With r²SCAN+rVV10, we obtain for lead bromide iodide (#164) a crystallographic density D_x of 5.94 g/cm^3, a formation energy with respect to competing phases of 24 meV per atom and an atomisation energy per atom of 2.88 eV/atom.